Calculated properties

DFT-r2SCAN gives LaAu3Al2 (Cmmm, No. 65) a wavelength of the dip in R(λ) of 410 nm and a reflectance R(λ_dip) of 42 %.